Calculated properties

Li₂CuNiO₄ (lithium copper nickel oxide) (C2/c) was studied in r²SCAN+U, where its Cu–O nearest-neighbor distance equals 1.84 Å, its Ni–O nearest-neighbor distance equals 1.88 Å and its Li–O nearest-neighbor distance equals 2.00 Å.
Within r²SCAN, Y₅HfIr₆ intermetallic (Cmmm) is found to have a Hf–Ir nearest-neighbor distance of 2.83 Å and an Y–Ir nearest-neighbor distance of 2.88 Å.
Within r²SCAN+rVV10, Cs₃GaBi₂ intermetallic (Ibam) is found to have a Ga–Bi nearest-neighbor distance of 2.85 Å, a Cs–Bi nearest-neighbor distance of 3.72 Å and a shortest Cs–Cs distance of 3.80 Å.
Zr₂Ag₃ intermetallic (P4/nmm) was studied in r²SCAN, where its shortest Ag–Ag distance equals 2.86 Å and its Zr–Ag nearest-neighbor distance equals 2.93 Å.
CaCuGa₂ intermetallic (Cmcm) was studied in r²SCAN, where its Cu–Ga nearest-neighbor distance equals 2.51 Å and its Ca–Cu nearest-neighbor distance equals 2.95 Å.
CsNa₃Pb₄Br₁₂ (cesium sodium lead bromide) (Im3̄) was studied in r²SCAN+rVV10, where its Na–Br nearest-neighbor distance equals 2.89 Å, its Pb–Br nearest-neighbor distance equals 3.00 Å and its Cs–Br nearest-neighbor distance equals 3.99 Å.
Within r²SCAN, Pt3Au2In8 (Cmmm) is found to have a Pt–In nearest-neighbor distance of 2.77 Å and an Au–In nearest-neighbor distance of 2.78 Å.
Within r²SCAN, Hf₂Cu₃Ga₄ intermetallic (Cmce) is found to have a Cu–Ga nearest-neighbor distance of 2.41 Å and a Hf–Cu nearest-neighbor distance of 2.87 Å.
Within r²SCAN+rVV10, Li₂CaSnBr₆ (lithium calcium tin bromide) (R3) is found to have a Li–Br nearest-neighbor distance of 2.64 Å, a Ca–Br nearest-neighbor distance of 2.89 Å and a Sn–Br nearest-neighbor distance of 2.96 Å.
Li₃TbBi₂ intermetallic (P3̄m1) was studied in r²SCAN, where its Li–Bi nearest-neighbor distance equals 2.78 Å, its shortest Li–Li distance equals 2.89 Å and its Tb–Bi nearest-neighbor distance equals 3.23 Å.
Ca₃Pu₂MoN₆ (calcium plutonium molybdenum nitride) (C2/m) was studied in r²SCAN, where its Mo–N nearest-neighbor distance equals 2.15 Å, its Pu–N nearest-neighbor distance equals 2.34 Å and its Ca–N nearest-neighbor distance equals 2.43 Å.
AgMg5Se6 (C2/m) was studied in r²SCAN, where its Mg–Se nearest-neighbor distance equals 2.66 Å and its Ag–Se nearest-neighbor distance equals 2.73 Å.
Na₃PuI₆ (sodium plutonium iodide) (C2) was studied in r²SCAN+rVV10, where its Pu–I nearest-neighbor distance equals 3.10 Å and its Na–I nearest-neighbor distance equals 3.15 Å.
RhV₃Te₈ (rhodium vanadium telluride) (C2/m) was studied in r²SCAN+rVV10, where its V–Te nearest-neighbor distance equals 2.60 Å and its Rh–Te nearest-neighbor distance equals 2.66 Å.
Within r²SCAN, ZrTaCN (R3m) is found to have a Ta–C nearest-neighbor distance of 2.19 Å, a Ta–N nearest-neighbor distance of 2.26 Å and a Zr–C nearest-neighbor distance of 2.28 Å.
ScCo₄Sn₂Ge₄ (scandium cobalt tin germanide) (I4̄2m) was studied in r²SCAN, where its Co–Ge nearest-neighbor distance equals 2.27 Å, its Co–Sn nearest-neighbor distance equals 2.51 Å and its Sc–Ge nearest-neighbor distance equals 2.92 Å.
Cs₃Nb₂I₉ (cesium niobium iodide) (P6₃/mmc) was studied in r²SCAN+rVV10, where its shortest Nb–Nb distance equals 2.77 Å, its Nb–I nearest-neighbor distance equals 2.85 Å and its Cs–I nearest-neighbor distance equals 3.91 Å.
Within r²SCAN, YAgMo2O8 (C2/m) is found to have a Mo–O nearest-neighbor distance of 1.76 Å, an Y–O nearest-neighbor distance of 2.27 Å and an Ag–O nearest-neighbor distance of 2.32 Å.
Cu₃TaS₄ (copper tantalum sulfide) (Pmn2₁) was studied in r²SCAN, where its Cu–S nearest-neighbor distance equals 2.28 Å and its Ta–S nearest-neighbor distance equals 2.30 Å.
Within r²SCAN, Pt4CuZn (P4/mmm) is found to have a Pt–Cu nearest-neighbor distance of 2.64 Å and a Pt–Zn nearest-neighbor distance of 2.66 Å.
Na₆SrCl₈ (sodium strontium chloride) (Fm3̄m) was studied in r²SCAN+rVV10, where its Na–Cl nearest-neighbor distance equals 2.82 Å and its Sr–Cl nearest-neighbor distance equals 2.83 Å.
Within r²SCAN, VMoPt₄ intermetallic (P4/mmm) is found to have a V–Pt nearest-neighbor distance of 2.68 Å and a Mo–Pt nearest-neighbor distance of 2.74 Å.
La₃O₂N (Pnma) was studied in r²SCAN, where its La–N nearest-neighbor distance equals 2.53 Å and its La–O nearest-neighbor distance equals 2.57 Å.
Within r²SCAN+U, Cr4V2O9 (P-3c1) is found to have a Cr–O nearest-neighbor distance of 1.97 Å and a V–O nearest-neighbor distance of 1.97 Å.